With DFT (PBEsol), we obtain for orthorhombic Na₄LiI₅ (space group Immm) (remark: without LO-TO splitting) a highest optical phonon frequency at Γ of 217 cm-1. Calculations on tetragonal RbLiSe (space group P4/nmm) with PET-OMat-S+D3(BJ) (machine-learned potential) yield an atomic volume of 25.5 Å³/atom.